First-principles data

beta-trisilicon tetranitride (space group P6$_{3}$/m, hexagonal), Rh$_{Si}$ defect, charge -1, spin 1, about C1 symmetry, nucleus: Rh with 4 N at 1.91 to 2.05 Å, part of the defect and with the most spin / r²SCAN on HSE06 geometries / net spin on the atom (in its Voronoi cell): 1.221 electrons
F-decorated V_O near the interface of amorphous Al$_{2}$O$_{3}$ on SnO(001), 2.7 Å from interface 1 on the SnO side / r²SCAN+rVV10 (remark: one site in one model; includes a wider rearrangement of the stack; not checked against measurements) / binding energy (positive if bound) relative to a free F atom (charge +1 before and after): 4.91 eV
SiO$_{2}$ on Si$_{0.5}$Ge$_{0.5}$(001) biaxially strained to the Si lattice constant, Si atom (bonded to 1 H at 1.48 Å, 2 O at 1.62 to 1.64 Å and 1 Si at 2.30 Å; bonded to the added H; at the interface) at interstitial H (charge -1; 1.0 Å into the amorphous SiO2 from the interface) in a stack / PBEsol ΔSCF on HSE06 geometries (remark: atoms' shifts narrowly missed their lab check; one small model of the interface; the alloy is an ordered stand-in; includes a wider rearrangement of the stack; atoms move off their sites; the frozen core made Si's shifts 12% too large in test molecules) / core-level Si 2p binding-energy shift (relative to the mean line inside the Si0.5Ge0.5 without the defect): 1.27 eV / initial-state part of the Si 2p shift (relative to the mean line inside the Si0.5Ge0.5 without the defect): 0.13 eV / final-state (screening) part of the Si 2p shift (relative to the mean line inside the Si0.5Ge0.5 without the defect): 1.14 eV
S-covered Si(100) at 10.2 S atoms/nm², starting from the clean p(2×2) buckled-dimer surface, reaction S(g) → S(surface), 1.18 nm² slab cell / r²SCAN+rVV10 (remark: this method missed its lab check on metals; a rebuilt layer, which a real surface needn't reach) / mean reaction energy (from zero up to this coverage): -4.71 eV
m-hafnium(IV) oxide, (Zr$_{Hf}$ + Ca$_{Hf}$) complex, charge -1, spin 1/2, about C1 symmetry, nucleus: O with 1 O at 2.13 Å and 4 Hf at 2.21 to 2.34 Å, 2.13 Å from the atom with the most spin / r²SCAN on HSE06 geometries (remark: this charge is never the stable one; in a test radical the isotropic part was over 25% off the all-electron value) / isotropic ¹⁷O hyperfine coupling a: -84.4 MHz / axial ¹⁷O hyperfine coupling b (A∥ = a + 2b): -57.0 MHz
gas-phase oxidative addition Rh(C$_{2}$H$_{4}$)$_{2}$(acac) + SiH$_{2}$Cl$_{2}$ -> Rh(SiH$_{2}$Cl)(C$_{2}$H$_{4}$)$_{2}$(acac)Cl (acac = acetylacetonate), acac: acetylacetonate / ωB97X-D3(BJ) / Hirshfeld charge on the Rh in the product: 0.36 e
zinc-blende ZnS (space group F-43m), S on Zn's site, charge 0, atom: Zn with 4 S at 2.25 to 2.37 Å, 4.5 Å from the defect / PBEsol ΔSCF on r²SCAN geometries (remark: such values missed their lab check, which had only other elements) / core-level Zn 2p binding-energy shift (relative to the perfect crystal): -0.29 eV
amorphous InGaZnO_x (In/Ga/Zn molar ratio 3/2/1), In atom (bonded to 6 O; 2.76 Å from the defect) at an O vacancy (charge +2; the missing O was bonded to 1 In, 2 Ga and 1 Zn; nearest metals Zn at 2.4 Å, Ga at 2.5 Å, In at 2.8 Å, Ga at 2.9 Å and Ga at 3.5 Å) / r2SCAN meta-GGA (remark: not checked against measurements; a learned potential made the glass; without the cell's charged background, about 0.2 eV higher per unit of positive charge; with the core hole its sign may differ) / initial-state In 1s binding-energy shift (relative to its element's mean in the defect-free film): 0.08 eV / initial-state In 1s binding-energy shift (relative to the same atom without the defect): -0.02 eV
gas-phase reaction In(CH$_{3}$)$_{2}$Cl + HCl → In(CH$_{3}$)Cl$_{2}$ + CH$_{4}$ / PW6B95-D3(BJ)//ωB97X-D3(BJ) / reaction enthalpy at 298 K: -135.3 kJ/mol
fluorinated anatase TiO2(101), with 5.2 terminal F and 5.2 bridging F per nm², etch step *TiF2 + HCl(g) → *TiF2-Cl + H (on 1 O) (HCl splitting its H-Cl bond), 1.16 nm² cell / r²SCAN+rVV10 (remark: not checked against measurements) / activation barrier (from the adsorbed state): 1.33 eV / transition-state energy (relative to the separated reactants): 1.13 eV / reverse barrier: 0.09 eV / overall barrier (largest rise from any state to a later one): 1.33 eV
cubic yttrium sesquioxide (space group Ia-3, cubic), (N$_{O}$ + Ca$_{Y}$) complex, minimum-energy configuration at every charge state / HSE06 hybrid DFT (remark: its two charges lie on unlike sites or axes; not checked against measurements) / transition level above valence band (+1/-1): 2.16 eV / pressure coefficient of the transition level's height above the valence band (+1/-1): 6 meV/GPa / pressure coefficient of the transition level's depth below the conduction band (+1/-1): 23 meV/GPa
gas-phase ligand exchange Mo(CH2CHCH2)Cp(CO)2 + TiCl$_{4}$ → MoCpCl(CO)2 + Ti(CH$_{2}$CHCH$_{2}$)Cl$_{3}$ / ωB97M-V//ωB97X-D3(BJ) / Eckart tunneling factor at the highest transition state (100 °C): 1 / Eckart tunneling factor at the highest transition state (200 °C): 1 / Eckart tunneling factor at the highest transition state (300 °C): 1 / Eckart tunneling factor at the highest transition state (400 °C): 1
an interstitial O2 molecule in amorphous InGaZnO4, mean over sites beside voids / HSE06 (relaxed in HSE06) + transition-state theory with r²SCAN prefactors (remark: a learned potential made the glass; not checked against measurements; it may sooner change its charge at most sites; a lower hop is often missed; one hop doesn't show how mobile it is) / log10 of the lowest-barrier hop's rate per second (charge 0, O2 moves to another place, at 100 °C): -15.8 / log10 of the lowest-barrier hop's rate per second (charge 0, O2 moves to another place, at 250 °C): -7.8 / log10 of the lowest-barrier hop's rate per second (charge 0, O2 moves to another place, at 400 °C): -3.3
the aqueous cleavage of the W-O bond of WO2(OH)-OWO2OH (a cluster model of WO3) by water (helped by NH3), 3 further explicit waters, etchant at 1 mol/L, hydrolysis / LC-ωPBE-D3(BJ)/SMD//B3LYP-D4 (remark: this method missed its lab check; the vibrations don't confirm a saddle; includes the metal's uptake of water; the metal may hold too few waters; forms with a further bridge, which can be much lower, were left out) / Gibbs energy of the transition state relative to the separated reactants (W-O breaks, 25 °C): -42.9 kJ/mol
amorphous InGaZnO_x (In/Ga/Zn molar ratio 1/1/4), Ga atom (bonded to 4 O and 1 H; to 5 O without the defect; 1.85 Å from the defect) at an O vacancy with one H 3.8 Å away (charge -1; as H on metal; the missing O was bonded to 1 In, 1 Ga and 2 Zn; the metals nearest to the vacant site are Zn at 1.6 Å, In at 1.6 Å, Zn at 2.1 Å, Zn at 2.4 Å and Ga at 2.9 Å) / r2SCAN meta-GGA (remark: not checked against measurements; a learned potential made the glass; it may ionize in a larger cell; metals trap two of the electrons, and in HSE06 such forms are almost never as stable as charge +1; without the cell's charged background, about 0.2 eV higher per unit of positive charge; with the core hole its sign may differ) / initial-state Ga 1s binding-energy shift (relative to its element's mean in the defect-free film): -0.07 eV / initial-state Ga 1s binding-energy shift (relative to the same atom without the defect): 0.07 eV
Mo(acac)3 adsorbed on Mo(110) precovered with 11.4 Si per nm², 1.75 nm² cell, acac: acetylacetonate / rev-vdW-DF2 (remark: this method missed its lab check on clean surfaces; it binds differently on the clean surface) / change in adsorption energy from the clean surface (positive if weaker): 5.17 eV
transition state for the abstraction channel leading to Al(C$_{2}$H$_{4}$)(C$_{2}$H$_{5}$)$_{2}$ + CHF$_{3}$ in the gas-phase reaction of Al(C$_{2}$H$_{5}$)$_{3}$ with CF$_{3}$, S = 1/2 pathway / ωB97X-D3(BJ) / C-H distance (breaking bond): 1.25 Å / C-H Mayer bond order (breaking bond): 0.67 / C-H distance (forming bond): 1.49 Å / C-H Mayer bond order (forming bond): 0.37
Pt interstitial in a-Al$_{2}$O$_{3}$, charge 0 e, most stable site in each amorphous cell, cell-averaged / r2SCAN meta-GGA (remark: a learned potential made the glass) / Bader charge of Pt: -0.31 e / net spin moment: 0.0 μB
V interstitial in a-Ti$_{42}$Si$_{8}$N$_{50}$, starting positions at the largest voids, after relaxation, mean over sites / RPBE on r²SCAN geometries (remark: not checked against measurements; a learned potential made the glass) / solution energy (against bulk V): -0.30 eV
hydroxylated (0001) surface of wurtzite ZnO with 5.6 bridging OH groups per nm², C atom (in C3H10NOSn; bonded to 3 H and Sn) of the adsorbed product of the step O-SnMe(NMe2)2* + H2O → O-SnMe(NMe2)(OH)* + HNMe2 (earlier: SnMe(NMe2)3 binds at O-H and loses NMe2 as HNMe2), adsorbed at a surface density of 0.92 × 10¹⁴ per cm² / r²SCAN+rVV10 (remark: the slab has an unscreened polarization field; the product may have lower forms) / bond length C-H: 1.09 Å / bond length C-Sn: 2.14 Å / height above the adsorbate-free surface's top heavy atom: 3.4 Å
amorphous oxide of In and Zn in the atomic ratio 2:1, O atom (bonded to 4 In; 3.71 Å from the defect) at interstitial H (charge +1; as a hydroxyl; nearest metals In at 2.7 Å, In at 2.8 Å, Zn at 2.8 Å, In at 2.9 Å and In at 3.1 Å) / r2SCAN meta-GGA (remark: such values missed their lab check; a learned potential made the glass; the sign means little, as η is near 1) / quadrupole coupling C_Q of ¹⁷O: 1.76 MHz / field-gradient asymmetry η: 1
diamond-cubic germanium, (O$_{i}$ + As$_{Ge}$) complex, at the measured lattice, charge +1, C1 symmetry, local vibrational mode: the 2nd highest of 2 / r2SCAN meta-GGA / share of the mode's kinetic energy (on the defect's O): 0.55 / share of the mode's kinetic energy (on a Ge 1.76 Å from the defect's O): 0.23 / share of the mode's kinetic energy (on a Ge 1.79 Å from the defect's O): 0.21 / angle of the motion from a ⟨110⟩ direction (for the defect's O): 13 degrees
zirconium atom replacing platinum in a free-standing 1T-PtSe$_{2}$ monolayer / r²SCAN+rVV10+SOC (remark: such values missed their lab check) / transition level above valence band (+1/0): -0.25 eV / transition level below conduction band (+1/0): 1.64 eV / transition level relative to the vacuum level (+1/0): -6.00 eV / transition level above valence band (0/-1): 1.65 eV / transition level below conduction band (0/-1): -0.26 eV / transition level relative to the vacuum level (0/-1): -4.10 eV
bare Al(111) substrate, ordered monolayer of the thiol C11H24OS (R-SH → RS* + ½ H2, R = 11-hydroxyundecyl), surface density 4.84 molecules per nm², 1 in each cell / rev-vdW-DF2 (remark: this kind of calculation missed its lab check) / monolayer thickness (from the uncoated surface's top atom to the molecules', not counting H): 14.7 Å